Calculated properties

According to r2SCAN-L, face-centered cubic Pd (+0.8% [111] uniaxial strain) has a resistivity times mean free path, ρλ (in the basal plane) of 4.424 10⁻¹⁶ Ω m², a resistivity times mean free path, ρλ (along c) of 4.854 10⁻¹⁶ Ω m², an energy relative to the unstrained cell of -0.458 meV/atom and a uniaxial stress, positive in tension of 1.233 GPa.
According to PET-OMat-S (machine-learned potential), GaAg3 (P-6m2) has a formation energy of -0.02 eV/atom.
According to GGA-PBEsol, MnCaSe2O8 (C2/m) has a formation energy of -1.33 eV/atom.
At the GGA-PBEsol level, Cd5SSe3Te (I4mm) shows a density of states within about 0.2 eV of the Fermi level of 0.210 states/eV per atom.
According to r²SCAN, Sn5STe4 (C2/m) has a density of 6.158 g/cm³, a mean distance to the nearest neighbour of 3.061 Å, a lattice constant a of 14.66 Å, a lattice constant b of 4.434 Å, a lattice constant c of 10.82 Å and a β of the conventional cell of 119.4 °.
At the PET-MAD-S 1.6 (machine-learned potential) level, Zn2K3CsSe4 (Cm) (remark: without LO-TO splitting) shows a highest zone-center phonon frequency of 221 cm-1.
According to optB88-vdW, half-Heusler NbIrGe (F-43m) has a computed smallest direct gap of 1.087 eV.
According to r²SCAN, GaAgTe2O8 (C2/m) (remark: without LO-TO splitting) has a highest zone-center phonon frequency of 853 cm-1.